Computed values

Ti3MoRu2 (P4/mmm, tetragonal), Au at the Ru position, 1/8 substitution / LDA (remark: doubtful: it includes the strain energy of another functional's geometry) / substitutional energy: 0.7 eV
Pb5S2Se2Te (Cm, monoclinic), In at the Pb position (next to 3 S and 3 Se), 1/15 substitution / PBEsol / substitutional energy: 0.6 eV
Pt7In (Fm-3m), Cd substituting for In, 1 in 8 / r2SCAN+SOC (remark: doubtful: it includes the strain energy of another functional's geometry) / substitutional energy: 0.5 eV
Sn5Ge11 (Pm, monoclinic), Si at the Sn position (site 5 of 5), 1/10 substitution / SevenNet-l3i5 (machine-learned potential) / substitutional energy: 0.1 eV
Mg2CdHgSe4 (P3m1, trigonal), Al at the Cd position, 1/4 substitution / HSE06 (remark: doubtful: it includes the strain energy of another functional's geometry) / substitutional energy: 0.4 eV
PdTe2 (Pa-3, cubic), Bi at the Te position, 1/16 substitution / PBEsol (remark: doubtful: it includes the strain energy of another functional's geometry) / substitutional energy: 0.1 eV
ScHfPd4Si2 (Amm2, orthorhombic), As at the Si position (next to 6 Pd and 3 Sc), 1/8 substitution / PET-OMat-S (machine-learned potential) / substitutional energy: 0.3 eV
InSbSe2 (R-3m), Br substituting for Se, 1 in 14 / mBEEF (remark: doubtful: it includes the strain energy of another functional's geometry) / substitutional energy: 0.1 eV
ScTi2Al4 (I4/mmm, tetragonal), Hf at the Ti position, 1/8 substitution / r2SCAN / substitutional energy: 0.3 eV
Rb3NaW2O8 (P-3m1, trigonal), Cl at the O position (2-fold site), 1/24 substitution / PBEsol / substitutional energy: 3.0 eV
ZrNiSi (Imm2), Nb substituting for Zr (site 1 of 2), 1 in 8 / SevenNet-l3i5 (machine-learned potential) / substitutional energy: 0.6 eV
Al8As3Sb5 (Pm), Bi substituting for Sb (site 2 of 4), 1 in 20 / LDA (remark: doubtful: it includes the strain energy of another functional's geometry) / substitutional energy: 0.5 eV
LaCu4In (F-43m, cubic), K at the La position, 1/4 substitution / optPBE-vdW / substitutional energy: 2.3 eV
Pt2ZnGa2 (P-3m1, trigonal), Cu at the Zn position, 1/6 substitution / r2SCAN+SOC / substitutional energy: 0.7 eV
V5MnSi2 (P-4m2, tetragonal), As at the Si position, 1/8 substitution / PBEsol / substitutional energy: 0.1 eV
MgB4 (Pnma, orthorhombic), Ag at the Mg position, 1/8 substitution / MACE-MPA-0 (machine-learned potential) / substitutional energy: 1.7 eV
TaTi3C4 (Pm-3m), Ge substituting for C (next to 2 Ta and 4 Ti), 1 in 16 / rev-vdW-DF2 (remark: doubtful: it includes the strain energy of another functional's geometry) / substitutional energy: 4.0 eV
ZnGeO3 (Pnma, orthorhombic), Ag at the Ge position, 1/8 substitution / PET-OMat-S (machine-learned potential) / substitutional energy: 5.9 eV
Ba2CuO3 (Immm, orthorhombic), Zr at the Ba position, 1/10 substitution / HSE06 / substitutional energy: -2.7 eV
La6GeTe3S2 (C2/m), Se substituting for Te (site 2 of 2), 1 in 9 / r2SCAN+SOC (remark: doubtful: it includes the strain energy of another functional's geometry) / substitutional energy: -0.7 eV
LiNi2P2 (I4/mmm, tetragonal), Cd at the Li position, 1/5 substitution / PET-MAD-S 1.6 (machine-learned potential) / substitutional energy: 1.9 eV
Ca2AgGa6Sn (C222, orthorhombic), Sr at the Ca position, 1/6 substitution / PBEsol / substitutional energy: -0.2 eV
CaSi2O5 (P-1, triclinic), Sb at the Si position (site 5 of 5), 1/8 substitution / SCAN+rVV10 (remark: doubtful: it includes the strain energy of another functional's geometry) / substitutional energy: 7.4 eV
Heusler ScCu2Al, W at the Sc position, 1/8 substitution / r2SCAN / substitutional energy: 2.3 eV